crystal	symmetry	functional	remark	maximum zone-center phonon frequency (no LO-TO splitting) [cm-1]
Sr3NiNb2O9 (strontium nickel niobate)	P-3m1	MACE-MPA-0 (machine-learned potential)	without LO-TO splitting	797
ordered Ta0.875Nb0.125	Pmmm	MACE-MPA-0 (machine-learned potential)	without LO-TO splitting	175
SnCu2SeS2	Cc	DFT-PBEsol	without LO-TO splitting	332
InCuMg5	P4/mmm	MACE-MPA-0 (machine-learned potential)	without LO-TO splitting	237
MnNbZn6	P4/mmm	SevenNet-l3i5 (machine-learned potential)	without LO-TO splitting	229
Si20H46N2O2Zn2	P-1	SevenNet-l3i5+D3(BJ) (machine-learned potential)	doubtful: it relaxed to a cell whose proportions differ from the given one's by over 8%; without LO-TO splitting	2263
Ga2RuNiZr8	P422	DFT-PBEsol	without LO-TO splitting	226
Ir6WTi	P-6m2	DFT-PBEsol	without LO-TO splitting	259
TlIn3Pt4	Fmmm	DFT-r2SCAN	without LO-TO splitting	170
Na2HfF6 (sodium hexafluorohafnate)	P-31m	PET-MAD-S 1.6 (machine-learned potential)	without LO-TO splitting	578
NiRu2Ti	I-4m2	SevenNet-0 (machine-learned potential)	without LO-TO splitting	207
V3MoO8	P2/m	PET-OMat-S (machine-learned potential)	doubtful: it relaxed to a cell whose proportions differ from the given one's by over 8%; without LO-TO splitting	741
CaGe4O4	I41/amd	MACE-MPA-0 (machine-learned potential)	without LO-TO splitting	860
CuRuTi	I4mm	MACE-MPA-0 (machine-learned potential)	without LO-TO splitting	226
MgLi3	Pm-3m	DFT (LDA)	without LO-TO splitting	382
InCo2Ge	Fm-3m	PET-OMat-S (machine-learned potential)	without LO-TO splitting	203